{"compound": "cubic intermetallic TiMnRhPt", "space_group": "F4̄3m", "method": "DFT (r2SCAN)", "interband ε2 (3 eV)": 20, "interband ε2 (5 eV)": 10}
{"compound": "orthorhombic intermetallic Y₃Pt₃Al", "space_group": "Cmcm", "method": "DFT (r2SCAN)", "interband ε2 (3 eV)": 6.4, "interband ε2 (5 eV)": 7.3}
{"compound": "trigonal intermetallic Sc₃IrCu₂", "space_group": "P3̄m1", "method": "DFT (r2SCAN)", "interband ε2 (3 eV)": 8.2, "interband ε2 (5 eV)": 11}
{"compound": "Mg5ZnIn4", "space_group": "P4/mmm", "method": "DFT (r2SCAN)", "interband ε2 (0.5 eV)": 53, "interband ε2 (0.75 eV)": 18, "interband ε2 (1 eV)": 13, "interband ε2 (1.25 eV)": 42, "interband ε2 (1.5 eV)": 21, "interband ε2 (2 eV)": 26}
{"compound": "tetragonal calcium silver bismuth antimonide (CaAg₂BiSb)", "space_group": "P4/nmm", "method": "r2SCAN+rVV10", "interband ε2 (0.5 eV)": 7.0, "interband ε2 (0.75 eV)": 23, "interband ε2 (1 eV)": 14, "interband ε2 (1.25 eV)": 7.8, "interband ε2 (1.5 eV)": 7.3, "interband ε2 (2 eV)": 17}
{"compound": "orthorhombic Al₃Ir₂NiZrHf₂", "space_group": "Amm2", "method": "DFT (r2SCAN)", "interband ε2 (0.5 eV)": 52, "interband ε2 (0.75 eV)": 24, "interband ε2 (1 eV)": 23, "interband ε2 (1.25 eV)": 25, "interband ε2 (1.5 eV)": 36, "interband ε2 (2 eV)": 20}
{"compound": "La2Au4Al3", "space_group": "Cmce", "method": "DFT (r2SCAN)", "interband ε2 (0.5 eV)": 101, "interband ε2 (0.75 eV)": 76, "interband ε2 (1 eV)": 48, "interband ε2 (1.25 eV)": 39, "interband ε2 (1.5 eV)": 31, "interband ε2 (2 eV)": 20}
{"compound": "tetragonal Pd₄La₂As₃P", "space_group": "P4̄m2", "method": "DFT (r2SCAN)", "interband ε2 (0.5 eV)": 55, "interband ε2 (0.75 eV)": 44, "interband ε2 (1 eV)": 38, "interband ε2 (1.25 eV)": 18, "interband ε2 (1.5 eV)": 13, "interband ε2 (2 eV)": 12}
{"compound": "orthorhombic PtSbS", "space_group": "Pca2₁", "method": "DFT (r2SCAN)", "interband ε2 (0.5 eV)": 43, "interband ε2 (0.75 eV)": 16, "interband ε2 (1 eV)": 12, "interband ε2 (1.25 eV)": 15, "interband ε2 (1.5 eV)": 14, "interband ε2 (2 eV)": 18}
{"compound": "monoclinic yttrium selenide (Y₅Se₇)", "space_group": "C2/m", "method": "r2SCAN+rVV10", "interband ε2 (3 eV)": 1.8, "interband ε2 (5 eV)": 9.6}
{"compound": "Ti2TaNb8", "space_group": "C2/m", "method": "DFT (r2SCAN)", "interband ε2 (3 eV)": 18, "interband ε2 (5 eV)": 17}
{"compound": "orthorhombic intermetallic TiTa₆Rh", "space_group": "Amm2", "method": "DFT (r2SCAN)", "interband ε2 (3 eV)": 16, "interband ε2 (5 eV)": 13}
{"compound": "rhombohedral intermetallic MgPt₄Ga₂Al", "space_group": "R3̄m", "method": "DFT (r2SCAN)", "interband ε2 (0.5 eV)": 46, "interband ε2 (0.75 eV)": 65, "interband ε2 (1 eV)": 42, "interband ε2 (1.25 eV)": 25, "interband ε2 (1.5 eV)": 12, "interband ε2 (2 eV)": 10}
{"compound": "V5CrGa2", "space_group": "I4/mmm", "method": "DFT (r2SCAN)", "interband ε2 (3 eV)": 22, "interband ε2 (5 eV)": 8.4}
{"compound": "hexagonal intermetallic GdCd₂", "space_group": "P6/mmm", "method": "DFT (r2SCAN)", "interband ε2 (3 eV)": 9.6, "interband ε2 (5 eV)": 7.4}
{"compound": "orthorhombic calcium iridium phosphide (CaIrP)", "space_group": "Pmc2₁", "method": "DFT (r2SCAN)", "interband ε2 (3 eV)": 11, "interband ε2 (5 eV)": 6.0}
{"compound": "La2Ni3ZnP4", "space_group": "P-4m2", "method": "DFT (r2SCAN)", "interband ε2 (3 eV)": 14, "interband ε2 (5 eV)": 12}
{"compound": "hexagonal intermetallic ScTiCo", "space_group": "P6̄2m", "method": "DFT (r2SCAN)", "interband ε2 (3 eV)": 22, "interband ε2 (5 eV)": 7.3}
{"compound": "cubic intermetallic ScZrRu₂", "space_group": "Fm3̄m", "method": "DFT (r2SCAN)", "interband ε2 (3 eV)": 16, "interband ε2 (5 eV)": 12}
{"compound": "tetragonal Mn₂O₂Se", "space_group": "I4/mmm", "method": "DFT (r2SCAN)", "interband ε2 (0.5 eV)": 16, "interband ε2 (0.75 eV)": 3.7, "interband ε2 (1 eV)": 2.0, "interband ε2 (1.25 eV)": 3.1, "interband ε2 (1.5 eV)": 2.2, "interband ε2 (2 eV)": 1.2}
{"compound": "hexagonal intermetallic LaAgSn", "space_group": "P6₃/mmc", "method": "DFT (r2SCAN)", "interband ε2 (3 eV)": 9.3, "interband ε2 (5 eV)": 7.2}
{"compound": "hexagonal yttrium nickel gallium germanide (Y₃NiGa₃Ge₂)", "space_group": "P6̄2m", "method": "DFT (r2SCAN)", "interband ε2 (3 eV)": 21, "interband ε2 (5 eV)": 8.2}
{"compound": "hexagonal hafnium iodide (HfI₃)", "space_group": "P6₃/mcm", "method": "r2SCAN+rVV10", "interband ε2 (0.5 eV)": 0.82, "interband ε2 (0.75 eV)": 0.86, "interband ε2 (1 eV)": 0.42, "interband ε2 (1.25 eV)": 0.25, "interband ε2 (1.5 eV)": 0.16, "interband ε2 (2 eV)": 0.08}
{"compound": "tetragonal Ba₃Sb₂O₇", "space_group": "I4/mmm", "method": "DFT (r2SCAN)", "interband ε2 (0.5 eV)": 0.00, "interband ε2 (0.75 eV)": 0.06, "interband ε2 (1 eV)": 2.6, "interband ε2 (1.25 eV)": 12, "interband ε2 (1.5 eV)": 0.36, "interband ε2 (2 eV)": 0.00}